Simulation summary

Calculations on a two-dimensional (2D) nanosheet of HfZrVSe$_6$ with PBEsol yield an electronic DOS in a window of about ±0.4 eV centered on the Fermi energy of 0.448 states/eV per atom, a spin polarization near E$_F$ of 70.50 % and a maximum atom-resolved spin moment of 1.187 μB.
Calculations on a two-dimensional (2D) nanosheet of rhombohedral Sb$_2$Se$_3$ (R-3m) (thickness of 3 layers) with PBE+D4 (remark: doubtful: the gap is so narrow that the bands may be crossed or inverted) yield a theoretical direct gap E$_g$,dir of 0.187 eV. Experimentally, bulk Sb2Se3 (orthorhombic, Pnma) has a smallest direct gap of 1.17 eV (298 K).
With LDA, we obtain for the (11-20) surface of CdZn4Te5 (R3m) (6.5 Å film) a theoretical direct gap E$_g$,dir of 1.887 eV.
Calculations on the point defect N$_{\mathrm{O}}$ in corundum-type In$_2$O$_3$ (R-3c) (16.7% N-doped) with r2SCAN+D4 yield a theoretical largest gap near E$_F$ of 0.973 eV and a theoretical E$_{LUMO}$ − E$_{HOMO}$ of 0.973 eV. Measurements on undoped In2O3 (corundum type, R-3c) find a band gap of 3.0 eV (approximate).